We ran HSE06 at r²SCAN's lattice on a nearest-neighbor As_B–H_i pair in cubic boron arsenide (space group F-43m) (charge +1, C3v symmetry, local vibrational mode: the highest of 2, mainly a stretch of As-H) (remark: the cell may be too small) and found that its harmonic vibrational frequency (64-site supercell, single k-point) is 2067 cm-1.
When the band of the rock of CH3 bonded to Si (mixed with the antisymmetric Si-C stretch of CH3 bonded to Si; the 2nd highest in wavenumber of 3 such; 2 modes per cell) at the reacting site before the step O-SiMe3* + ZrCp(NMe2)3 → O-Zr(C5H5)(NMe2)2* + SiMe3(NMe2) (earlier: SiMe3(NMe2) binds at O-H and loses NMe2 as HNMe2) on low-cristobalite SiO2(101) (single-silanol coverage: 4.9 nm⁻²) (computational cell 1.6 nm² in area) is calculated with r²SCAN+rVV10 (remark: such values missed their lab check in r2SCAN+rVV10), the intensity-weighted band centre (harmonic) is 762 cm-1 and the harmonic frequency with H replaced by D is 621 cm-1.
We ran rev-vdW-DF2 on the band of the bend of OH bonded to Al (mixed with the antisymmetric Al-O stretch of OH bonded to three Al; the lower in wavenumber of 2 such; one mode per cell) at the reacting site before the step O-H* + HfCl4 → O-HfCl3* + HCl on a-Al2O3 terminated by OH at an areal density of 7.2 nm⁻² (computational cell 1.1 nm² in area) (remark: such values missed their lab check in r2SCAN+rVV10; one small patch, and a learned potential made the glass; other bonds also changed, which the equation doesn't show; less sure, as it couples to atoms that were held) and found that its harmonic frequency is 653 cm-1.
When a nearest-neighbor Re_W–H_i pair in 2H-tungsten diselenide (2H polytype, at the measured lattice, charge +1, C2v symmetry, local vibrational mode: the highest of 3) is calculated with PBEsol, the harmonic vibrational frequency (72-site supercell, single k-point) is 1349 cm-1.
When the band of the bend of SiH bonded to Ge and two Si (2 modes per cell) beside the reacting site before the step BH3(g) → BH2* + H* (at two bonded surface atoms (bare Ge and bare Ge)) on otherwise H-covered Si(110) (1.3 nm² cell) is calculated with r²SCAN+rVV10, the intensity-weighted band centre (harmonic) is 620 cm-1 and the harmonic frequency with H replaced by D is 459 cm-1.
When B on Si's site next to a vacancy of Si in zinc-blende SiGe (space group F-43m) (an ordered alloy, charge 0, Cs symmetry, local vibrational mode: the 2nd highest of 3) is calculated with r2SCAN (remark: the cell may be too small; may depend on the cell's size and k-points), the harmonic vibrational frequency is 554 cm-1 and the harmonic LVM frequency for ¹⁰B instead of ¹¹B at the defect B site is 579 cm-1.
When a nearest-neighbor F_O–Si_Y pair in cubic yttrium oxide (charge +2, C1 symmetry, local vibrational mode: the 3rd highest of 4, mainly a stretch of O-Si) is calculated with PBEsol at r²SCAN's lattice (remark: its lab check passed, but had no case like this), the harmonic vibrational frequency is 726 cm-1.
We ran r2SCAN on a nearest-neighbor B_Al–Sc_Al pair in wurtzite aluminum nitride (charge +1, Cs symmetry, local vibrational mode: the highest of 2, mainly a stretch of N-B) and found that its harmonic vibrational frequency is 1038 cm-1, its harmonic LVM frequency for ¹⁰B instead of ¹¹B at the defect B site is 1070 cm-1 and its harmonic wavenumber after ¹⁴N → ¹⁵N isotope substitution at an N site 1.48 Å from the defect B atom is 1029 cm-1.
We ran r2SCAN on Be on Si's site next to interstitial F in 4H-SiC (space group P63mc) (4H polytype, charge -1, C1 symmetry, local vibrational mode: the 5th highest of 5, mainly a stretch of C-Be, in a phonon gap) (remark: its lab check passed, but had no case like this) and found that its harmonic vibrational frequency is 690 cm-1 and its harmonic frequency with ¹³C replacing one ¹²C atom 1.87 Å from the defect's Be is 673 cm-1.
When the band of the rock of CH3 bonded to Si (the 2nd highest in wavenumber of 3 such; 3 modes per cell) at the reacting site after the step SiMe3(NMe2) → SiMe3* + NMe2* on bare (0001) facet of β-phase Si3N4 (computational cell 1.5 nm² in area) is calculated with rev-vdW-DF2 (remark: such values missed their lab check in r2SCAN+rVV10; the product may have lower forms), the intensity-weighted band centre (harmonic) is 806 cm-1.
We ran PBEsol on the band of the torsion of CH3 bonded to three Ru (one mode per cell) at the reacting site before the step Me* → CH2* + H* (earlier: Me is adsorbed alone) on bare Ru(0001) (1.0 nm² cell) (remark: such values missed their lab check in r2SCAN+rVV10) and found that its harmonic frequency is 500 cm-1.
When the band of the bend of CH bonded to two C, Ir and Ru (the 2nd highest in wavenumber of 3 such; one mode per cell) at the reacting site after the step Ru(EtCp)2 → C14H17Ru* + H* (Ru(EtCp)2 dissociates at a C-H bond of an ethyl's CH3) on bare Ir(111) (1.0 nm² cell) is calculated with r²SCAN+rVV10 (remark: such values missed their lab check in r2SCAN+rVV10; the product may have lower forms), the harmonic frequency is 965 cm-1.
We ran PBEsol on the band of the Hf-O stretch of OH bonded to two Hf (mixed with the antisymmetric W-F stretch of F bonded to Hf and W; antisymmetric Hf-O stretch of O bonded to three Hf and W; the lower in wavenumber of 2 such; one mode per cell) at the reacting site after the step O-H* + WF6 → O-WF5* + HF on hydroxylated monoclinic HfO2(-111), with 2.3 terminal OH and 2.3 bridging OH per nm² (1.3 nm² cell) (remark: such values missed their lab check in r2SCAN+rVV10; other bonds also changed, which the equation doesn't show; the product may have lower forms; less sure, as it couples to atoms that were held) and found that its harmonic frequency is 434 cm-1.
We ran PBEsol at r²SCAN's lattice on a nearest-neighbor N_O–Sr_La pair in hexagonal lanthanum oxide (space group P-3m1) (charge +3, at a 4-fold site of O, C1 but nearly Cs symmetry, local vibrational mode: the 2nd highest of 3, an asymmetric O-N-O stretch) (remark: its lab check passed, but had no case like this) and found that its harmonic vibrational frequency is 911 cm-1.
We ran r2SCAN on a nearest-neighbor B_Ga–Be_i pair in wurtzite gallium nitride (charge 0, C1 but nearly Cs symmetry, local vibrational mode: the 9th highest of 13, in a phonon gap) (remark: its lab check passed, but had no case like this) and found that its harmonic vibrational frequency is 471 cm-1 and its harmonic LVM frequency for ¹⁰B instead of ¹¹B at the defect B site is 478 cm-1.
When the band of the Ge-S stretch of SH bonded to Ge and Hf (one mode per cell) at the reacting site after the step S-H* + HfCl4 → S-HfCl3* + HCl on Ge(100)-(2×1) with coadsorbed SH and H (one pair per dimer, all SH along one edge of the dimer row) (computational cell 1.3 nm² in area) is calculated with r²SCAN+rVV10 (remark: the product may have lower forms), the harmonic frequency is 309 cm-1 and the harmonic frequency with H replaced by D is 306 cm-1.